Calculated properties

According to binary-encounter-Bethe (BEB) theory on G0W0 levels//ωB97X-D3(BJ), gaseous SiF2ClBr (name: bromochlorodifluorosilane) (remark: not checked against measurements) has an electron energy at which the ionization cross section peaks of 81 eV.

At the r2SCAN+rVV10 level, the ligand transfer F* + Al(CH3)3 → CH3* + AlF(CH3)2, which hands CH3 to a top Al atom (originally bonded to 3 O and 3 F; already with 1 CH3 in place of as many F) on α-Al2O3(0001) slab with a fluorinated surface holding 15.3 F per nm² (cell area 1.37 nm²) (remark: this method missed its lab check on barriers; a surface atom is also pulled from its site; other bonds change too) shows an intrinsic barrier from the adsorbed state of 2.10 eV, a saddle-point energy relative to the separated reactants of 1.64 eV and an E_a,rev (from the adsorbed products) of 1.36 eV.

At the harmonic transition-state theory on r2SCAN+rVV10//rev-vdW-DF2 level, the reaction Si3H8* → SiH3SiH2SiH2* + H* on Si-terminated tetragonal WSi2(112) precovered with 14.5 F per nm² (1.24 nm² cell) (remark: the same calculation in rev-vdW-DF2 missed its lab check on clean surfaces' barriers; the surface itself rearranges; the layer rearranges into a lower form than its reference; the layer has a lower arrangement that the search missed; counts from the reactant's rearranged layer; the top may be too high, as its layer is in a higher form than the reactant's; may include a further rebuilding of the surface) shows a base-10 logarithm of the forward reaction rate constant in s⁻¹ at 200 °C of -4.8, a base-10 logarithm of the forward reaction rate constant in s⁻¹ at 300 °C of -1.8 and a base-10 logarithm of the forward reaction rate constant in s⁻¹ at 400 °C of 0.2.

At the r2SCAN ΔSCF on r2SCAN+rVV10 geometries level, a Br atom (bonded to 3 W of the surface; one of 2 alike) of reacted TiBr4 (split into Br2Ti (on W) and 2 × Br (on W)) on bare W(110) slab (surface coverage 0.88 nm⁻²) (remark: not checked against measurements; other products may be lower) shows a ΔBE(Br 3d5/2) vs. Br bonded to Ti in TiBr4(g) (adsorbate-free surface work function Φ added) of -1.20 eV, a Br 3d5/2 BE shift, initial-state part (adsorbate-free surface WF added, reference: Br bonded to Ti in gas-phase TiBr4) of 1.35 eV and an electronic relaxation part of the work-function-corrected bromine 3d5/2 XPS shift vs. Br attached to Ti in TiBr4 vapour (Φ of the adsorbate-free surface added) of -2.55 eV.